DFT results

rev-vdW-DF2 gives an ordered monolayer of the sulfonic acid C6H6O3S (R-SO3H → RSO3* + ½ H2, R = phenyl) on clean Cu(100) (grafting density 3.94 molecules/nm², 2 per simulation cell) (remark: not checked against measurements) a per-molecule reaction energy ΔE_r (from the uncoated surface and gaseous reactant, ΔE_r < 0 favorable) of -1.65 eV, an areal reaction energy ΔE/A (uncoated surface and gas as reference, ΔE < 0 favorable) of -6.5 eV/nm² and a φ (uncoated substrate) of 4.82 eV.

BEEF-vdW on rev-vdW-DF2 geometries predicts that an ordered monolayer of the carboxylic acid C12H24O2 (R-COOH → RCOO* + H*, R = undecyl, H* on a surface anion) on bare monoclinic ZrO₂(1̄11) substrate (grafting density 4.51 molecules/nm², 2 per simulation cell) (remark: not checked against measurements) has a per-molecule reaction energy ΔE_r (from the uncoated surface and gaseous reactant, ΔE_r < 0 favorable) of -2.07 eV.

r2SCAN+rVV10 on rev-vdW-DF2 geometries gives an ordered monolayer of the thiol C10H5F17S (R-SH → RS* + ½ H2, R = 1H,1H,2H,2H-perfluorodecyl) on bare Al(111) (2.42 molecules per nm², 1 per cell) (remark: not checked against measurements; a thicker slab binds a little more weakly) a per-molecule reaction energy ΔE_r (from the uncoated surface and gaseous reactant, ΔE_r < 0 favorable) of -1.96 eV.

rev-vdW-DF2 predicts that an ordered monolayer of the carboxylic acid C13H26O2 (R-COOH → RCOO* + ½ H2, R = dodecyl) on clean ZrN(100) surface (grafting density 3.82 molecules/nm², 2 per simulation cell) (remark: not checked against measurements) has a per-molecule reaction energy ΔE_r (from the uncoated surface and gaseous reactant, ΔE_r < 0 favorable) of -3.86 eV, an areal reaction energy ΔE/A (uncoated surface and gas as reference, ΔE < 0 favorable) of -14.7 eV/nm² and a φ (uncoated substrate) of 2.73 eV.

BEEF-vdW on rev-vdW-DF2 geometries gives an ordered monolayer of the carboxylic acid C19H38O2 (R-COOH → RCOO* + ½ H2, R = octadecyl) on Ta-terminated (0001) face of θ-TaN (grafting density 5.38 molecules/nm², 2 per simulation cell) (remark: not checked against measurements; the uncoated surface has a lower, rebuilt form; a carboxylate has bent over, and binds through its carbon too) a per-molecule reaction energy ΔE_r (from the uncoated surface and gaseous reactant, ΔE_r < 0 favorable) of -3.17 eV.

optB88-vdW on rev-vdW-DF2 geometries gives an ordered monolayer of the thiol C6H5F9S (R-SH → RS* + H*, R = 1H,1H,2H,2H-perfluorohexyl, H* on a surface anion) on uncovered (110) surface of TiO₂ with the rutile structure (grafting density 2.61 molecules/nm², 1 per simulation cell) (remark: not checked against measurements; sensitive to the slab's thickness) a per-molecule reaction energy ΔE_r (from the uncoated surface and gaseous reactant, ΔE_r < 0 favorable) of -1.58 eV.

BEEF-vdW on rev-vdW-DF2 geometries gives an ordered monolayer of the carboxylic acid C7H6O2 (R-COOH → RCOO* + H*, R = phenyl, H* on a surface anion) on uncovered (110) surface of SnO₂ with the rutile structure (grafting density 4.66 molecules/nm², 2 per simulation cell) (remark: not checked against measurements; sensitive to the slab's thickness) a per-molecule reaction energy ΔE_r (from the uncoated surface and gaseous reactant, ΔE_r < 0 favorable) of -1.74 eV.

BEEF-vdW on rev-vdW-DF2 geometries gives an ordered monolayer of the phosphonic acid C4H11O3P (R-PO(OH)2 → RPO3H* + ½ H2, R = butyl) on bare WC(0001), ending in W (grafting density 3.9 molecules/nm², 2 per simulation cell) (remark: not checked against measurements) a per-molecule reaction energy ΔE_r (from the uncoated surface and gaseous reactant, ΔE_r < 0 favorable) of -2.46 eV and a φ (uncoated substrate) of 5.11 eV.

BEEF-vdW on rev-vdW-DF2 geometries predicts that an ordered monolayer of the amine C18H39N (R-NH2 → RNH2*, R = octadecyl) on clean RuO₂(110) surface (grafting density 2.55 molecules/nm², 1 per simulation cell) (remark: not checked against measurements; r2SCAN+rVV10's magnetism here may be an artefact; without spin, though the layer may be magnetic) has a per-molecule reaction energy ΔE_r (from the uncoated surface and gaseous reactant, ΔE_r < 0 favorable) of -2.74 eV.

rev-vdW-DF2 gives an ordered monolayer of the alcohol C10H5F17O (R-OH → RO* + H*, R = 1H,1H,2H,2H-perfluorodecyl, H* on a surface anion) on clean AlN(101̄0) surface (grafting density 3.24 molecules/nm², 1 per simulation cell) (remark: not checked against measurements) a per-molecule reaction energy ΔE_r (from the uncoated surface and gaseous reactant, ΔE_r < 0 favorable) of -3.78 eV and an areal reaction energy ΔE/A (uncoated surface and gas as reference, ΔE < 0 favorable) of -12.3 eV/nm².

optB88-vdW on rev-vdW-DF2 geometries predicts that an ordered monolayer of the phosphonic acid C6H7O3P (R-PO(OH)2 → RPO3H* + ½ H2, R = phenyl) on clean Rh(111) (grafting density 4.6 molecules/nm², 2 per simulation cell) (remark: not checked against measurements) has a per-molecule reaction energy ΔE_r (from the uncoated surface and gaseous reactant, ΔE_r < 0 favorable) of -2.00 eV.

rev-vdW-DF2 predicts that an ordered monolayer of the sulfonic acid C4H10O3S (R-SO3H → RSO3* + ½ H2, R = butyl) on clean Ta(110) (grafting density 4.35 molecules/nm², 1 per simulation cell) (remark: not checked against measurements) has a per-molecule reaction energy ΔE_r (from the uncoated surface and gaseous reactant, ΔE_r < 0 favorable) of -2.73 eV, an areal reaction energy ΔE/A (uncoated surface and gas as reference, ΔE < 0 favorable) of -11.9 eV/nm² and a φ (uncoated substrate) of 5.03 eV.